DFT results

Within SevenNet-l3i5 (machine-learned potential), Sc3RhNi2 [P4/mmm, No. 123] is found to have a B0 of 122 GPa. Within DFT (PBEsol), LaScNi2Al2 [P-3m1, No. 164] is found to have a wavenumber of the lowest-lying optical phonon at the Brillouin zone centre (negative if imaginary) of 71.32 cm⁻¹. PbCd2ZnSe4 [Pm] was studied in HSE06 hybrid DFT (remark: without LO-TO splitting), where its ω_max(Γ) equals 208 cm⁻¹. ordered In0.2Al0.8Sb [Imm2, No. 44] was studied in AM05, where its directionally averaged hole effective mass (harmonic mean) equals 0.159 m_0. Within r2SCAN+SOC, ordered Al0.75In0.25Se [Pm-3m, No. 221] is found to have a ΔEf of -0.41 eV/atom. Co5Si [Cmmm] was studied in PET-OMat-S (machine-learned potential), where its B0 equals 173 GPa. Within DFT-LDA, Sc3ZnAl2 [P4/mmm, No. 123] (biaxial ε∥ = -3%, (110) plane) is found to have a cell volume per atom of 17.0 A^3/atom. Mg6Ir2Rh [P-3m1, No. 164] was studied in HSE06 hybrid DFT, where its cell volume per atom equals 16.3 A^3/atom.